Within PBE, half-Heusler HfIrAs (F-43m) is found to have a crystallographic density D_x of 12.78 g/cm3, a decomposition energy ΔE_d (compound minus competing phases) of -24 meV per atom, an atomization energy per atom of 6.43 eV/atom and an electronic DOS g(E_F) of 0.02 per eV per atom.

Within r2SCAN, MnVO4 (P21/c) is found to have a crystallographic density D_x of 4.93 g/cm3, a decomposition energy ΔE_d (compound minus competing phases) of 19 meV per atom, an atomization energy per atom of 5.54 eV/atom and an electronic DOS g(E_F) of 0.14 per eV per atom.

ThMnZnGe2 (P42/mmc) was studied in r2SCAN, where its crystallographic density D_x equals 8.72 g/cm3, its atomization energy per atom equals 4.18 eV/atom and its electronic DOS g(E_F) equals 0.282 per eV per atom.

Rh3Pt2In6 (P4/mmm) was studied in PBE, where its crystallographic density D_x equals 11.20 g/cm3, its atomization energy per atom equals 4.21 eV/atom and its electronic DOS g(E_F) equals 0.58 per eV per atom.

Within r²SCAN+rVV10, Al2HfS4 (P3m1) is found to have a crystallographic density D_x of 3.84 g/cm3, a decomposition energy ΔE_d (compound minus competing phases) of 51 meV per atom and an atomization energy per atom of 5.13 eV/atom.

SrEr2O4 (Pnma) was studied in HSE06, where its crystallographic density D_x equals 8.11 g/cm3 and its decomposition energy ΔE_d (compound minus competing phases) equals -5 meV per atom.

TmPt4Hg (F-43m) was studied in PBEsol, where its crystallographic density D_x equals 18.16 g/cm3 and its electronic DOS g(E_F) equals 0.34 per eV per atom.

Within r2SCAN, TlCuThSe3 (Cmcm) is found to have a crystallographic density D_x of 7.33 g/cm3, a decomposition energy ΔE_d (compound minus competing phases) of -36 meV per atom and an atomization energy per atom of 4.49 eV/atom.